First-principles data

AlAs (F-43m), recoiling Al atom, bonded to 4 As, 144-atom cell at 0 K, kicked along [0.34 0.92 -1], 49° from pointing at a bonded neighbour, on a line that passes 1.0 Å from the Al atom 3.9 Å ahead, one trajectory after a recoil of 9.95 eV by r²SCAN molecular dynamics => kinetic energy of the primary knock-on atom at 407.08 fs 0.15 eV, kinetic energy of the primary knock-on atom at 606.74 fs 0.07 eV
IGZO, recoiling O atom, layered, Ga/Zn-ordered structure, axes b < a < c, bonded to 2 Ga and 2 Zn, 182-atom cell at 0 K, kicked along [0.73 1 0.09], 38° from pointing at a bonded neighbour, on a line that passes 0.5 Å from the O atom 3.2 Å ahead, one trajectory after a recoil of 15.7 eV by r²SCAN molecular dynamics (remark: may be off, as a trajectory didn't conserve energy well) => kinetic energy of the primary knock-on atom at 2.45 fs 14.61 eV, kinetic energy of the primary knock-on atom at 4.09 fs 12.60 eV, kinetic energy of the primary knock-on atom at 5.77 fs 10.18 eV, kinetic energy of the primary knock-on atom at 8.52 fs 9.11 eV, kinetic energy of the primary knock-on atom at 12.66 fs 9.44 eV, kinetic energy of the primary knock-on atom at 19.04 fs 5.63 eV
disilicon dinitride oxide, recoiling Si atom, sinoite structure, axes c < b < a, bonded to 3 N and 1 O, 200-atom cell at 0 K, kicked about 3° off [100], 59° from pointing at a bonded neighbour, on a line that passes 1.5 Å from the N atom 0.9 Å ahead, one trajectory after a recoil of 51.4 eV by r²SCAN molecular dynamics => kinetic energy of the primary knock-on atom at 36.26 fs 2.71 eV, kinetic energy of the primary knock-on atom at 55.27 fs 0.20 eV, kinetic energy of the primary knock-on atom at 83.15 fs 1.05 eV, kinetic energy of the primary knock-on atom at 123.01 fs 0.25 eV, kinetic energy of the primary knock-on atom at 184.8 fs 0.43 eV, kinetic energy of the primary knock-on atom at 276.53 fs 0.01 eV